DFT results

We ran HSE06 on Sc3CoAl3Sn2 (No. 157) and found that its DOS near EF (about ±0.4 eV) is 0.297 states/eV per atom.
When substitutional Sb on the Te site (site 7 of 8) in NbWMo2Te8 (No. 6) (1/32 substitution) is calculated with r2SCAN+D3(BJ), the DOS near EF (about ±0.4 eV) is 0.335 states/eV per atom.
We ran r2SCAN on Au6In5Bi (No. 155) and found that its DOS near EF (about ±0.4 eV) is 0.348 states/eV per atom.
We ran r2SCAN on Nb4ReMo (No. 10) and found that its DOS near EF (about ±0.4 eV) is 0.597 states/eV per atom.
When substitutional Sn on the Ti site (site 1 of 4) in Ti4V3C3N4 (No. 160) (dopant: Sn, 25%) is calculated with AM05, the DOS near EF (about ±0.4 eV) is 0.469 states/eV per atom.
We ran HSE06 on a neutral Sc-on-Au antisite in YScAuAg (No. 216) (supercell of 32 atoms) and found that its DOS near EF (about ±0.4 eV) is 0.589 states/eV per atom.
We ran HSE06 on Ti2Zn5Sn (Pbam) and found that its DOS near EF (about ±0.4 eV) is 0.336 states/eV per atom.
We ran rVV10 on substitutional W on the Ta site in Ta2PdS6 (No. 12) (1/6 substitution) and found that its DOS near EF (about ±0.4 eV) is 0.180 states/eV per atom.
We ran LDA on substitutional Pt on the Rh site in NbRh3 (No. 221) (dopant: Pt, 16.7%) (remark: doubtful: the average over energy may be far from the value at the Fermi level itself, and can even change the other way) and found that its DOS near EF (about ±0.4 eV) is 0.575 states/eV per atom.
When substitutional Pd on the Cu site (site 1 of 2) in YbCu2 (No. 194) (1/24 substitution) is calculated with SG4 (remark: doubtful), the DOS near EF (about ±0.4 eV) is 0.470 states/eV per atom.
We ran HSE06 on Zn substituting for Pt (next to 8 Pt and 4 Rh) in Rh3Pt5 (I4/mmm) (20% Zn) and found that its DOS near EF (about ±0.4 eV) is 0.796 states/eV per atom.
We ran HSE12s on Hf3AuCu2Zn3 (P31m) and found that its DOS near EF (about ±0.4 eV) is 0.499 states/eV per atom.
When a neutral Co-site vacancy in Ru2CoPtAl4 (No. 65) (supercell of 32 atoms) is calculated with r2SCAN+rVV10, the DOS near EF (about ±0.4 eV) is 0.422 states/eV per atom, the spin polarization ratio near the Fermi energy is 1.28 %, the total spin moment per cell is 0.532 Bohr magnetons and the largest on-site spin moment is 0.827 Bohr magnetons.
We ran rev-vdW-DF2 on a neutral Pt-site vacancy in PtPd4Se8 (No. 166) (supercell of 52 atoms) (remark: doubtful) and found that its DOS near EF (about ±0.4 eV) is 0.406 states/eV per atom.
When Rh3Se8 (R-3) is calculated with rev-vdW-DF2, the DOS near EF (about ±0.4 eV) is 0.326 states/eV per atom.
When Sr3InGaSn2 (No. 44) is calculated with r2SCAN, the DOS near EF (about ±0.4 eV) is 0.291 states/eV per atom.